{"compound": "Nd3WO6(BO3)", "space_group": "P6_3, no. 173", "method": "r²SCAN", "optical dielectric constant": 4.15, "ionic contribution to the dielectric constant": 10.4, "optical index n": 2.04, "birefringence magnitude": 0.019, "sub-bandgap reflectance": 0.117, "electronic polarizability αe [Å³ per formula unit]": 22.2}
{"compound": "HfSnO3", "space_group": "R-3, no. 148", "method": "HSE", "optical dielectric constant": 4.21, "optical index n": 2.05, "birefringence magnitude": 0.135, "sub-bandgap reflectance": 0.119, "electronic polarizability αe [Å³ per formula unit]": 10.5}
{"compound": "Ca2BiCrO6", "space_group": "Cmc21", "method": "r2SCAN+U", "magnetization M [Bohr magnetons per atom]": 0.1}
{"compound": "InAlP2Se8", "space_group": "P222", "method": "r²SCAN", "powder SHG coefficient [pm/V]": 9.01, "largest nonlinear optical coefficient d with fundamental and second harmonic polarised in the same direction [pm/V]": 12.3, "Miller coefficient [pm/V]": 0.133}
{"compound": "Na3AlP2", "space_group": "Ibam, no. 72", "system": "hole transport", "method": "r2SCAN+SOC", "thermoelectric power at 300 K and a carrier density of 1e+18 cm⁻³ [μV/K]": 682, "thermoelectric power at 300 K and a carrier density of 1e+19 cm⁻³ [μV/K]": 484, "thermoelectric power at 300 K and a carrier density of 1e+20 cm⁻³ [μV/K]": 288, "thermoelectric power at 300 K and a carrier density of 1e+21 cm⁻³ [μV/K]": 108}
{"compound": "Mg3ZnO4", "space_group": "Pm-3m", "method": "r²SCAN", "frequency ω of the strongest infrared-active mode [1/cm]": 358, "intensity of the strongest infrared line [km/mol]": 3544, "IR intensity summed over all modes [km/mol]": 4911, "maximum polar LO phonon wavenumber [1/cm]": 675}
{"compound": "In7Te10", "space_group": "R32", "system": "at 300 K", "method": "r2SCAN+rVV10", "a-axis lattice thermal conductivity [W/m-K]": 0.49, "lattice thermal conductivity along [010] [W/m-K]": 0.49, "lattice thermal conductivity along the c axis [W/m-K]": 0.74}
{"compound": "calcium phosphide (Ca3P2)", "space_group": "Ia-3, no. 206", "method": "r2SCAN+rVV10", "√⟨u²⟩ per Cartesian component for Ca at 0 K [Å]": 0.053, "√⟨u²⟩ per Cartesian component for P at 0 K [Å]": 0.055}
{"compound": "K6MnSe4", "space_group": "P6_3mc, no. 186", "method": "r2SCAN+rVV10", "average phonon frequency of the K atoms [1/cm]": 113, "average phonon frequency of the Mn atoms [1/cm]": 161, "average phonon frequency of the Se atoms [1/cm]": 108}
{"compound": "NaCuSe", "space_group": "P4/nmm, no. 129", "method": "r²SCAN", "frequency ω of the strongest infrared-active mode [1/cm]": 166, "intensity of the strongest infrared line [km/mol]": 199, "IR intensity summed over all modes [km/mol]": 408, "maximum polar LO phonon wavenumber [1/cm]": 204}
{"compound": "Ag2CdSiTe4", "space_group": "I-42m, no. 121", "method": "r2SCAN+SOC", "remark": "The undoped crystal's own electrons and holes change the coefficient by 10 μV/K or more up to 10¹⁸ per cm³ at 600 K and up to 10¹⁹ at 900 K, and the second set's often at heavier doping and lower temperature too. Those values, of which some even have their sign reversed, hang on the gap, and on giving electrons and holes the same relaxation time. r2SCAN usually makes a gap too narrow. HSE06 gives these bands a gap of 0.90 eV", "intrinsic S at T = 300 K (DOS scattering model) [μV/K]": -821, "intrinsic S at T = 600 K (DOS scattering model) [μV/K]": -426, "intrinsic S at T = 900 K (DOS scattering model) [μV/K]": -284}
{"compound": "aluminum fluoride (AlF3)", "space_group": "Im-3, no. 204", "method": "r²SCAN", "electron–LO-phonon coupling constant αe": 3.05, "e⁻ polaron binding energy [meV]": 259, "effective mass of the electron polaron [m_e]": 1.1, "average longitudinal optical (LO) phonon energy [meV]": 81}
{"compound": "Ni2MnSnO6", "space_group": "R3, no. 146", "system": "at 300 K", "method": "r2SCAN+U", "percentage ratio of third-order to harmonic forces under classical thermal sampling": 14, "Γ_4ph as a percentage of Γ_total for heat-carrying phonons": 2, "Wigner coherence term as a percentage of total κL": 1}
{"compound": "NbVO4", "space_group": "P21/c", "method": "r2SCAN+U", "root-mean-square displacement of oxygen atoms along a at 298 K [Å]": 0.071, "rms displacement of O along the b axis at 298 K [Å]": 0.072, "root-mean-square displacement of oxygen along the c axis at 298 K [Å]": 0.071}
{"compound": "calcium ferrite (CaFe2O4)", "method": "r2SCAN+U", "nearest-neighbour bond length d(Fe–O) [Å]": 2.00, "nearest-neighbour bond length d(Ca–O) [Å]": 2.35}
{"compound": "ilmenite-type zinc metatitanate", "space_group": "R-3, no. 148", "method": "HSE", "optical dielectric constant": 4.76, "optical index n": 2.18, "birefringence magnitude": 0.197, "sub-bandgap reflectance": 0.138, "electronic polarizability αe [Å³ per formula unit]": 6.84}
{"compound": "AgAl5Te8", "space_group": "P-42m, no. 111", "system": "at 600 K", "method": "r2SCAN+rVV10", "intragrain lattice thermal conductivity along a for a grain size of 100 nm [W/m-K]": 1.3, "single-grain lattice thermal conductivity κl (b axis, 100 nm grain) [W/m-K]": 1.3, "lattice thermal conductivity along the c axis within a single 100 nm grain [W/m-K]": 0.38}
{"compound": "Bi3Al5S12", "space_group": "Ia-3d, no. 230", "system": "at 300 K", "method": "r²SCAN", "cutoff frequency for 50% of the phonon heat transport in 100 nm grains [1/cm]": 65, "cutoff frequency for 90% of the phonon heat transport in 100 nm grains [1/cm]": 297}
{"compound": "ZnAlPSe", "space_group": "R3m, no. 160", "system": "at 600 K", "method": "r²SCAN", "intragrain lattice thermal conductivity along a for a grain size of 100 nm [W/m-K]": 7.5, "single-grain lattice thermal conductivity κl (b axis, 100 nm grain) [W/m-K]": 7.5, "lattice thermal conductivity along the c axis within a single 100 nm grain [W/m-K]": 4.1}
{"compound": "LaCuO3", "space_group": "Ama2, no. 40", "method": "r²SCAN", "maximum thickness-shear electromechanical coupling coefficient k² [%]": 1.3, "largest thin-film piezoelectric coefficient e31,f [C/m2]": 0.24, "maximum harvesting FOM (e31,f)²/(ε_0ε_r) [GPa]": 0.4}
{"compound": "K2CuBr3", "space_group": "Pnma", "method": "r2SCAN+rVV10", "vibrational contribution to the free energy at 50 K [meV atom⁻¹]": 17, "vibrational contribution to the free energy at 100 K [meV atom⁻¹]": 10, "vibrational contribution to the free energy at 200 K [meV atom⁻¹]": -20, "vibrational contribution to the free energy at 298 K [meV atom⁻¹]": -62, "vibrational contribution to the free energy at 600 K [meV atom⁻¹]": -234, "vibrational contribution to the free energy at 1000 K [meV atom⁻¹]": -522}
{"compound": "ZnScGaO4", "space_group": "R3m", "system": "holes", "method": "r2SCAN+SOC", "peak τ-scaled power factor σS²/τ at 300 K [×10¹⁰ W/(m K² s)]": 12, "peak τ-scaled power factor σS²/τ at 600 K [×10¹⁰ W/(m K² s)]": 25, "peak τ-scaled power factor σS²/τ at 900 K [×10¹⁰ W/(m K² s)]": 37}
{"compound": "Li2MnP2O7", "space_group": "P2_1/c, no. 14", "method": "r2SCAN+U and HSE06", "optical dielectric constant": 2.59, "ionic contribution to the dielectric constant": 4.39, "optical index n": 1.61, "birefringence magnitude": 0.015, "sub-bandgap reflectance": 0.055, "electronic polarizability αe [Å³ per formula unit]": 11.0}
{"compound": "CuCrGeS4", "space_group": "Imma, no. 74", "system": "at 600 K", "method": "r²SCAN", "cutoff frequency for 50% of the phonon heat transport in 100 nm grains [1/cm]": 64, "cutoff frequency for 90% of the phonon heat transport in 100 nm grains [1/cm]": 163}
{"compound": "orthorhombic copper germanium selenide", "method": "r²SCAN", "average phonon frequency of the Cu atoms [1/cm]": 124, "average phonon frequency of the Ge atoms [1/cm]": 177, "average phonon frequency of the Se atoms [1/cm]": 155}
{"compound": "CaNiIn2", "space_group": "Cmcm, no. 63", "method": "r²SCAN", "ħω_max [meV]": 25}
{"compound": "Na4Al3Si3O12", "space_group": "P-43n, no. 218", "method": "r²SCAN", "√⟨u²⟩ per Cartesian component for Na at 0 K [Å]": 0.073, "√⟨u²⟩ per Cartesian component for Al at 0 K [Å]": 0.045, "√⟨u²⟩ per Cartesian component for Si at 0 K [Å]": 0.042, "√⟨u²⟩ per Cartesian component for O at 0 K [Å]": 0.060}
{"compound": "paraelectric tin thiohypodiphosphate", "method": "r²SCAN", "frequency ω of the strongest infrared-active mode [1/cm]": 554, "intensity of the strongest infrared line [km/mol]": 1038, "IR intensity summed over all modes [km/mol]": 4486, "maximum polar LO phonon wavenumber [1/cm]": 593}
{"compound": "Y3Mg3RhCuZn", "space_group": "P-6, no. 174", "method": "r²SCAN", "ħω_p,a [eV]": 2.9, "ħω_p,c [eV]": 4.7}
{"compound": "NaGdMgWO6", "space_group": "P2_1, no. 4", "system": "at 300 K", "method": "r²SCAN", "median MFP of heat-carrying phonons [nm]": 55, "median velocity of the phonons responsible for heat conduction [km s⁻¹]": 2.9, "thermal-conductivity-weighted median phonon lifetime [ps]": 16}
{"compound": "Ga4GeSb2Se", "space_group": "I-42m, no. 121", "method": "HSE06+SOC", "intrinsic carrier concentration at 300 K [cm^-3]": 3e+13, "intrinsic carrier concentration at 600 K [cm^-3]": 4.2e+16, "intrinsic carrier concentration at 900 K [cm^-3]": 6.6e+17}
{"compound": "CsGdSiS4", "space_group": "P2_12_12_1, no. 19", "system": "at 600 K", "method": "r2SCAN+rVV10", "median speed of the phonons responsible for heat conduction along the hardest heat-flow direction [km s⁻¹]": 1.3, "median lifetime of heat-carrying phonons along the direction of lowest thermal conductivity [ps]": 6.9}